Calculated properties

Si-Si scission by H2F3⁻(aq) (Si model cluster: SiH2(SiH3)-SiH3), 3 further explicit waters, etchant at 1 mol/L, associative path by DLPNO-CCSD(T)/CBS//B3LYP-D4 plus ωB97M-V/SMD solvation (remark: this method missed its lab check) → Gibbs free energy of the reactant complex relative to the separated reactants at 25 °C 32.9 kJ mol⁻¹, G_rel of the 1st TS (Si–F formation with 2-fold H transfer, 25 °C, separated reactants as reference) 86.2 kJ mol⁻¹, free energy ΔG of the reaction intermediate referenced to infinitely separated reactants (adduct, 25 °C) 78.4 kJ mol⁻¹, Gibbs free energy of TS2 (Si–Si cleavage with 2 H transfers) relative to the separated reactants at 25 °C 117.5 kJ mol⁻¹, Gibbs free energy change from the separated reactants to the product complex at 25 °C -49.1 kJ mol⁻¹
SiC (silicon carbide) (F-43m, no. 216), Bi solute atom at an Si lattice site, coherent TB on (111),, a rotation twin, charge +1 by r²SCAN (remark: not checked against measurements) → dopant segregation energy at the site closest to the fault plane, taken from the side of the polar fault with the lower dopant energy, negative values meaning segregation is favored 0.058 eV, minimum segregation energy over sites near the planar fault, for the side of the polar fault on which the defect has the lower energy, negative if bound to the fault 0.000 eV
amorphous InGaZnO4, O atom (bonded to 1 Ga and 2 Zn; 2.97 Å from the defect) at interstitial H (charge +1; as a hydroxyl; nearest metals Ga at 2.4 Å, In at 2.6 Å, Ga at 2.8 Å, Ga at 2.9 Å and Zn at 3.0 Å) by HSE06 on r2SCAN geometries (remark: such values missed their lab check; a learned potential made the glass; includes a lasting rearrangement of the glass) → C_Q(¹⁷O) 5.22 MHz
cation–anion codoped Pca2₁ ZrO2 (Al on 6.25% of cation sites, F on 3.12% of anion sites), stress-free, one quasi-random Zr30Al2O62F2 cell, lowest unconstrained path found for polarization reversal in 32 formula units by HSE06 on r2SCAN+rVV10 geometries (remark: not checked against measurements) → energy barrier for polarization reversal 32.2 meV per formula unit
AlN(10-10) with NH2 on every surface Al and H on every surface N, one per atom, reaction N-H* + N-AlMe(OiPr)* → (N)2Al(OiPr)* + CH4 (later ligand exchange; following N-H* + AlMe2(OiPr) → N-AlMe(OiPr)* + CH4; the grafted Al is bonded to one N and one NH2 of the surface), 0.93 nm² cell by transition-state theory on r2SCAN+rVV10 (remark: this method missed its lab check on barriers; may be largely strain) → log10 k (k in s⁻¹) at 100 °C -7.3, log10 k (k in s⁻¹) at 200 °C -3.0, log10 k (k in s⁻¹) at 300 °C -0.3, log10 k (k in s⁻¹) at 400 °C 1.6
dissociative electron ionisation of an isolated AlH3(C2H4) molecule into AlH3⁺, neutral C2H4 and 2 outgoing electrons by PBE0-D3(BJ)//ωB97X-D3(BJ) (remark: not checked against measurements) → 0 K thermochemical limit for the reaction 10.72 eV
α-cristobalite SiO2(101) with 4.9 single silanols per nm², C atom (in C7H9Ru; bonded to 3 H and C) of the adsorbed product of the step O-H* + Ru(EtCp)(dmpd) → O-Ru(EtCp)* + Hdmpd (dmpd = 2,4-dimethylpentadienyl), coverage 0.61 per nm² by r2SCAN ΔSCF on r2SCAN+rVV10 geometries (remark: its lab check passed, but had no case like this; the product may have lower forms) → binding energy E_b of the carbon 1s level with respect to the vacuum level of the surface without adsorbates (calibrated to one measured line) 290.15 eV
Mo(110), with half a layer of O in threefold hollows (2×1), surface O atom (bonded to 3 Mo, and to Si of the adsorbate; 0.3 Å above the adsorbate-free surface's top heavy atom; one of 2 alike) beside reacted Si2Cl6 (split into Cl4Si2 (on O) and 2 × Cl (on Mo)), coverage 0.89 per nm² by r2SCAN ΔSCF on r2SCAN+rVV10 geometries (remark: its lab check passed, but had no case like this; other products may be lower) → Fermi-referenced O 1s XPS binding energy calibrated to a single measured peak 531.74 eV